| Crystal | Space group | Case | Method | Remark | Result |
|---|---|---|---|---|---|
| 4H-SiC (P63mc) with Mn on 6.25% of the C sites (3.0×10²¹ cm⁻³) | - | periodic array of neutral dopants, site beside 4 Si (hexagonal), at the undoped r2SCAN lattice, site symmetry m, no spin-orbit coupling | r²SCAN | not checked against measurements; another form is close in energy, and other methods may prefer it | mean energy of the majority-spin Mn d level in the conduction band (above the valence band edge) 3.65 eV; bottom of the majority-spin Mn d level in the conduction band (above the valence band edge) 2.45 eV; top of the majority-spin Mn d level in the conduction band (above the valence band edge) 5.42 eV; filling of the majority-spin Mn d level in the conduction band 0.0 %; share on Mn of the majority-spin Mn d level in the conduction band 39 % |
| cubic W | Im-3m | randomly distributed Mo_W substitutional defects, 12.0 for every 100 atomic sites of the perfect crystal | r2SCAN on PBEsol geometries | - | density of states at the Fermi level 0.42 states/(eV atom) |
| α-quartz GeO2 | P3121 | Hf on Ge's site next to N on O's site, in its lowest form at each charge | HSE06 | the pair may not be bound; not checked against measurements | relaxation volume (charge -1, Fermi level at the valence band top) 22.1 Å³; relaxation volume (charge -1, Fermi level at the conduction band bottom) 13.1 Å³; slope of the formation energy with tensile biaxial strain in the (001) plane (charge -1, Fermi level at the valence band top) -82 meV/%; slope of the formation energy with tensile strain under uniaxial stress along [100] (charge -1, Fermi level at the valence band top, minimum over orientations) -60 meV/%; slope of the formation energy with tensile strain under uniaxial stress along [100] (charge -1, Fermi level at the valence band top, maximum over orientations) 9 meV/% |
| (CH3)2NNH2 adsorbed on CH3-precovered Ru(0001) with 5.9 CH3 per nm² | - | surface cell area 1.02 nm² | RPBE//rev-vdW-DF2 | the same calculation in rev-vdW-DF2 missed its lab check on clean surfaces | adsorption energy (negative if bound) 0.14 eV; change in adsorption energy from the clean surface (positive if weaker) 0.63 eV |
| AlN | - | Mg–Ca defect pair (Mg$_\text{Al}$–Ca$_\text{Al}$), charge q = 0, electron spin 1, symmetry ≈ Cs | HSE06 | the ground state is unsure | net spin on all the Al atoms -0.01 electrons; net spin on all the Ca atoms 0.10 electrons; net spin on all the Mg atoms 0.00 electrons; net spin on all the N atoms 1.91 electrons |
| bare WC(0001), ending in W | - | ordered monolayer of the amine C18H39N (R-NH2 → RNH2*, R = octadecyl), molecules packed at 5.47 per nm², 2 to a cell | rev-vdW-DF2 | - | number of gauche bonds in the tails 0 per cell; mean number of bonds to the surface 1 per molecule; mean bond length from the molecule's N to the surface's W 2.34 Å |
| gas-phase ion-pair formation e⁻ + IrCp(CO)(thf) → Ir(CO)(thf)⁺ + Cp⁻ + e⁻ | - | thf: tetrahydrofuran | ωB97M-V//ωB97X-D3(BJ) | not checked against measurements | thermochemical threshold energy at 0 K 8.20 eV |
| monoclinic Ga$_2$O$_3$ | - | Zn–Li defect pair (Zn$_\text{Ga}$–Li$_\text{Ga}$), charge-state-specific ground-state geometry | HSE06 | not checked against measurements | transition level above valence band (0/-1) 1.63 eV; pressure coefficient of the transition level's height above the valence band (0/-1) -5 meV/GPa; pressure coefficient of the transition level's depth below the conduction band (0/-1) 51 meV/GPa |
| the reaction CH2C(CH2)N* → CH2C(CH)N* + H* on Ni/Si-terminated NiSi(010) (axes b < a < c) | - | - | optB88-vdW//rev-vdW-DF2 | the same calculation in rev-vdW-DF2 missed its lab check; the surface itself rearranges | activation barrier from the adsorbed reactant 1.25 eV |
| interstitial O near the interface of SiO$_2$ on the polar faces of 4H-SiC | - | 0.3 Å deep on the 4H-SiC side of interface 1, Si-face 4H-SiC(0001)/SiO$_2$, 1 C + 1 Si bonds at q = 0, 2 Si bonds at q = -2 | r²SCAN | one site in one model; a metastable level in HSE06; its rebonding leaves an atom further out short of a bond; the defect moves or rebonds away from this site; its depth differs with its charge; the same calculation in HSE06 missed its lab check | transition level above valence band of 4H-SiC (-1/-2) 1.07 eV |
| Pca2₁ Hf$_{0.5}$Zr$_{0.5}$O$_2$ with 6.25% Tm on cation sites, compensated by vacancies on 1.56% of O sites | - | σ = 0, Hf$_{15}$Zr$_{15}$Tm$_2$O$_{63}$ SQS (one configuration), homogeneous P reversal through Pbcm, O anions traversing the metal planes | LDA | not checked against measurements | switching barrier 148.1 meV per formula unit; energy of the reversed state relative to the start, with the dopants left in place 2.9 meV per formula unit; spontaneous polarization (half the charge switched along c) 66.3 μC/cm² |
| Rh | Fm-3m | randomly placed W atoms on Rh sites, 5.8 per 100 lattice sites, atoms at rest, averaged over directions | PBEsol + Kubo-Greenwood | - | residual resistivity 13.6 μΩ cm; residual resistivity per defect concentration 2.4 μΩ cm per % of sites |